DFT results

| Formula | Symmetry | System | Theory | Remark | Result |
|---|---|---|---|---|---|
| ZnBeTe2 | P3m1 | - | r2SCAN | - | E_f -0.49 eV per atom |
| Li2CuSb | F-43m | (331) surface | r2SCAN | may be polar | surface energy σ 0.59 J m-2 |
| MnP-type iridium monosilicide | - | - | PBEsol | - | elastic shear modulus 93 GPa; Young's modulus of elasticity 246 GPa |
| wurtzite magnesium telluride | P6_3mc | - | r2SCAN | - | electronic contribution to the dielectric constant 4.95; frequency of the softest optical mode at the Brillouin-zone center 42 1/cm; highest phonon frequency at Γ with the non-analytical term correction 288 1/cm |
| Cu4Ge2HI4Br | P-3m1 | - | HSEsol | - | calculated E_g 1.12 eV |
| FeBe2 | Fd-3m | - | PBEsol | - | smallest principal value of the phonon-limited resistivity tensor at 300 K 6.95 micro-ohm cm; mean spin polarization of the phonon-limited electrical conductivity 65 %; absolute value of the average spin polarisation of the phonon-limited current 65 %; maximum current spin polarization in any direction (electron–phonon scattering only) 65 % |
| silicon ditelluride(010) surface | Ibam | - | r2SCAN | - | surface energy σ 0.05 J m-2 |
| LiTiOF | Pc | - | r2SCAN | - | calculated E_g 0.58 eV |